First-principles data

compound; space group; theory; result
CdI2-type magnesium dibromide; -; vdW-DF3-opt2; volume 26 Å3/atom
tetragonal Cs2Ca2BrCl5; I422, #97; r²SCAN+rVV10; "frequency of the softest optical mode at the Brillouin-zone center 33 cm-1; ω_max(Γ) without LO-TO splitting 275 cm-1"
orthorhombic NaGeBr3; Cmc2_1, #36; r²SCAN+rVV10; "density ρ 4.03 g/cc; signed distance to the hull of all other phases (positive above) 24 meV per atom; E_coh 2.96 eV per atom"
Fr2PaOF5; I4mm; r²SCAN+rVV10; volume 23 Å3/atom
triclinic Li5Mn3Al2O10; P-1, #2; DFT-PBE; magnetization M 0.0 Bohr magnetons per atom
NaCaN; F-43m; a learned potential, on a structure that the potential relaxed and DFT didn't; "volume of the MLFF-optimized structure without DFT optimization 16.35 Å3/atom; E_f (MLIP energy and geometry, not DFT-relaxed) -0.376 eV per atom; energy relative to competing phases from a machine-learning potential, on a geometry optimized with the potential but not with DFT 101 meV per atom"
cubic NaTaCrH6; F-43m, #216; DFT-PBE; formation energy from the elements 0.0 eV per atom
trigonal TiMnSnSb; P3m1, #156; r²SCAN+rVV10; "density ρ 6.70 g/cc; E_coh 3.91 eV per atom; density of states at the Fermi energy 0.546 per eV per atom"